DFT results

Task: estimate the r²SCAN+rVV10 result for a film of cubic YZn (111) on hexagonal Cr<sub>2</sub>AlC (0001), lattice match 2.
Answer: work of interfacial separation 3.38 J/m2, shortest interatomic distance across the interface 2.48 angstrom and contact potential difference Φ(YZn) − Φ(Cr<sub>2</sub>AlC) -1.00 eV